Sn at the Σ3 (111)[1-10] symmetric tilt grain boundary in bcc Mo, substituting for Mo, 1.45 solute atoms per nm²; r²SCAN; minimum Sn–Mo separation: 2.89 angstrom; Q_Bader of solute Sn: -0.18 e; solute-induced expansion normal to the boundary (relative to the clean boundary): 0.08 angstrom